DFT results

tetragonal Ga2LaO6Y in I-42m, No. 121 by SevenNet-l3i5 (machine-learned potential) => E_f -2.63 eV atom⁻¹
orthorhombic O2Ti in Pnma, No. 62 by rSCAN => energy relative to the rutile phase 70.07 meV atom⁻¹
rhombohedral Al2As3In2P in R3m, No. 160, -1.6% biaxial strain in the (11-20) plane by DFT (r2SCAN) => V/N 19.7 Å³/atom
tetragonal CoFe6Mn in I4/mmm, No. 139 by r²SCAN+rVV10 (remark: doubtful: it includes the strain energy of another functional's geometry) => total energy with respect to the P4/mmm configuration with 0% unlike-atom pairs -4.250 meV atom⁻¹